First-principles data

| Compound | Symmetry | Theory | Remark | Result |
|---|---|---|---|---|
| MgPd<sub>5</sub>Ga<sub>2</sub> | I4/mmm | r2SCAN | - | principal EFG component V<sub>zz</sub> at the Mg site -1.03 ×10²¹ V/m²; EFG asymmetry (Mg) 0.00; magnitude of the Mg quadrupole coupling constant 4.95 MHz; highest-frequency Mg NQR line 1.48 MHz; principal EFG component V<sub>zz</sub> at the Ga site -0.14 ×10²¹ V/m²; EFG asymmetry (Ga) 0.28 |
| La<sub>8</sub>NiAu<sub>2</sub> | C2/m | r2SCAN | - | heat of formation -0.37 eV per atom |
| ScNi<sub>2</sub>Zn | I4/mmm | r2SCAN | - | electronic DOS at the Fermi energy 0.69 per eV per atom |
| C<sub>4</sub>H<sub>11</sub>NO<sub>4</sub> | P2<sub>1</sub> | r2SCAN+rVV10 | - | average QTAIM atomic volume of C 6.6 Å³; average QTAIM atomic volume of H 3.9 Å³; average QTAIM atomic volume of O 16.3 Å³; average QTAIM atomic volume of N 12.9 Å³ |
| NaPrCr<sub>2</sub>O<sub>8</sub> | I-4m2 | HSE06 | 4f levels left out | calculated energy band gap 3.63 eV |
| Y<sub>5</sub>Al<sub>2</sub>Bi | I4/mcm | r2SCAN | - | closest Y–Al contact distance 3.02 Å; closest Y–Bi contact distance 3.25 Å |
| La<sub>3</sub>NiGeS<sub>7</sub> | P1 | r2SCAN | - | elastic modulus c<sub>44</sub> 31.2 GPa; elastic modulus c<sub>55</sub> 30.3 GPa; elastic modulus c<sub>66</sub> 30.5 GPa; elastic modulus c<sub>14</sub> 0.1 GPa; elastic modulus c<sub>15</sub> -0.1 GPa; elastic modulus c<sub>16</sub> -0.3 GPa |
| CoNi | R-3m | r2SCAN | - | width of the energy range where the principal components of Re ε differ in sign 0.00 eV; absorptive part ε<sub>2</sub> of the interband dielectric function averaged from 800 to 2500 nm 41 |